When Y<sub>2</sub>Ni<sub>4</sub>As<sub>3</sub>P (space group P-4m2, #115) is calculated with DFT-r2SCAN, the abs. cross section per particle volume (small sphere in water, 400–700 nm) is 16 μm²/μm³ and the abs. cross section per particle volume (small sphere in water, 700–1350 nm) is 6.7 μm²/μm³.

When KSmSe<sub>4</sub> (space group P4/nbm, #125) is calculated with r2SCAN+rVV10, the ΔE(VB1–VB2) is 0.70 eV.

We ran DFT-r2SCAN on TaVB4 (space group Immm) and found that its abs. cross section per particle volume (small sphere in water, 400–700 nm) is 20 μm²/μm³ and its abs. cross section per particle volume (small sphere in water, 700–1350 nm) is 2.9 μm²/μm³.

We ran r2SCAN with spin–orbit coupling on RbAlTi<sub>3</sub>O<sub>8</sub> (space group Cm, #8) and found that its valence-band spin-splitting energy is 1 meV and its spin splitting Δ<sub>CB</sub> is 0.00 meV.